Computed values

* K3VS4 [Pnma], at 300 K: r2SCAN+rVV10 a-axis lattice thermal conductivity of a single 100 nm grain 0.47 W/(m K), lattice contribution to the thermal conductivity along b within one grain of size 100 nm 0.49 W/(m K), lattice thermal conductivity κ_L of an individual 100 nm crystallite along the c axis 0.38 W/(m K)